compound	system	method	remark	result
an N vacancy with added H near the interface of Al2SiO5 on GaN(0001)	0.8 Å into the GaN from interface 2, the N face, (000-1), of GaN against Al2SiO5	r2SCAN	one site in one model; the glass itself may hold the carrier; the passivant doesn't stay bonded at the defect; includes a wider rearrangement of the stack; its depth differs with its charge; the same calculation in HSE06 missed its lab check	+4/+2 trap level above the GaN valence band edge 0.05 eV
H-decorated V_N near the interface between SiO2 and GaN(1-100)	z = 0.5 Å into GaN, with z = 0 at interface 1	HSE06	one site in one model; one charge is only metastable; the passivant doesn't stay bonded at the defect; includes a wider rearrangement of the stack; this method missed its lab check	-1/-2 trap level above the GaN valence band edge 3.62 eV
F_N substitutional defect near the Al2O3/GaN(0001) interface	Ga-face GaN(0001)/Al2O3, interface no. 1, 6.2 Å on the GaN side	TASK	one site in one model; the same calculation in HSE06 missed its lab check	+2/0 trap level above the GaN valence band edge 2.33 eV
interstitial H near the interface of Si3N4 with GaN of either polarity	Ga-face (0001) GaN/amorphous Si3N4 interface 1, 2.7 Å on the a-Si3N4 side, bonded to 1 N in charge state +2, to 1 Si in charge state -1	HSE06	one site in one model; one charge is only metastable; the defect moves or rebonds away from this site; the H stays a proton, with its electrons on the stack's own atoms; this method missed its lab check	+1/0 trap level above the GaN valence band edge 3.27 eV; trap level (+1/0) below EC of GaN -0.06 eV; thermodynamic transition level ε(+1/0) relative to the valence band maximum of amorphous Si3N4 2.82 eV; conduction band minimum of amorphous Si3N4 minus the (+1/0) charge transition level 1.62 eV
Ga vacancy near the pseudomorphic Al0.5Ga0.5N/GaN(0001) interface	3.5 Å into the Al0.5Ga0.5N from interface 2, the N-face (000-1) of GaN against Al0.5Ga0.5N, site bonded to 4 N	TASK	one site in one model; one charge is only metastable; the defect moves or rebonds away from this site; a broken-symmetry spin state; the same calculation in HSE06 missed its lab check	+2/+1 trap level above the GaN valence band edge -0.79 eV
Al-vacancy defect near the interface of pseudomorphically strained Al0.25Ga0.75N on GaN(0001)	6.1 Å into the Al0.25Ga0.75N from interface 2, the N-face (000-1) of GaN against Al0.25Ga0.75N, site bonded to 4 N	r2SCAN	one site in one model; not converged with the cell's size; the same calculation in HSE06 missed its lab check	-2/-3 trap level above the GaN valence band edge 1.60 eV
O interstitial defect near the HfO2–GaN(0001) interface	0.5 Å into the GaN from interface 1, the Ga face, (0001), of GaN against HfO2, bonded to 4 Ga at charge +1, bonded to 1 Ga + 1 Hf + 1 N at charge 0	r2SCAN	one site in one model; includes a wider rearrangement of the stack; the defect moves or rebonds away from this site; its depth differs with its charge; the same calculation in HSE06 missed its lab check	+1/0 trap level above the GaN valence band edge 0.89 eV